{"compound": "Pb3S2Se", "space_group": "No. 15", "system": "-1.6% equibiaxial strain in (001)", "method": "r2SCAN+rVV10", "strain energy [meV per atom]": 3.544, "⟨σ∥⟩ (tension positive) [GPa]": -1.327}
{"compound": "Cs2PbCl2At2", "space_group": "No. 139", "system": "+2% strain along [110], no Poisson relaxation", "method": "r2SCAN", "strain energy [meV per atom]": 1.643, "uniaxial stress (tension positive) [GPa]": 0.562}
{"compound": "Na4H2O2BrCl", "space_group": "Pm", "system": "-2% uniaxial strain along [010]", "method": "PBEsol", "strain energy [meV per atom]": 1.181, "uniaxial stress (tension positive) [GPa]": -1.208}
{"compound": "RbTlIn2Cl4", "space_group": "No. 10", "system": "+2.4% equibiaxial strain in (010)", "method": "LDA", "strain energy [meV per atom]": 3.509, "⟨σ∥⟩ (tension positive) [GPa]": 0.755}
{"compound": "zinc-blende SiGe", "system": "+1% equibiaxial strain in (111)", "method": "r2SCAN", "strain energy [meV per atom]": 2.585, "⟨σ∥⟩ (tension positive) [GPa]": 2.018}
{"compound": "In3AlP4", "space_group": "No. 160", "system": "sheared by +2.25% between the [11-20] and [0001] axes", "method": "r2SCAN", "strain energy [meV per atom]": 1.262, "shearing stress [GPa]": 0.737}
{"compound": "2H-ScCuO2", "space_group": "P63/mmc", "system": "-3% uniaxial strain along [1-100]", "method": "SevenNet-0 (machine-learned potential)", "strain energy [meV per atom]": 5.230, "uniaxial stress (tension positive) [GPa]": -4.306}
{"compound": "SrCdBiF", "space_group": "P4/nmm", "system": "-1% uniaxial strain along [110]", "method": "PBEsol", "strain energy [meV per atom]": 0.328, "uniaxial stress (tension positive) [GPa]": -0.445}
{"compound": "ZrAl3-type Pd3In", "system": "-2% equibiaxial strain in (100)", "method": "PET-MAD-S 1.6 (machine-learned potential)", "strain energy [meV per atom]": 7.549, "⟨σ∥⟩ (tension positive) [GPa]": -3.965}
{"compound": "Ag4Al3", "space_group": "No. 71", "system": "+1% equibiaxial strain in (001)", "method": "PET-MAD-S 1.6 (machine-learned potential)", "strain energy [meV per atom]": 1.068, "⟨σ∥⟩ (tension positive) [GPa]": 1.060}
{"compound": "Mn3Co4Ge", "space_group": "No. 139", "system": "+1.6% equibiaxial strain in (100)", "method": "HISS", "remark": "doubtful", "strain energy [meV per atom]": 3.971, "⟨σ∥⟩ (tension positive) [GPa]": 2.762}
{"compound": "1T-hafnium disulfide", "space_group": "No. 164", "system": "+1.5% strain along [11-20], no Poisson relaxation", "method": "PET-OMat-S+D3(BJ) (machine-learned potential)", "strain energy [meV per atom]": 2.073, "uniaxial stress (tension positive) [GPa]": 2.037}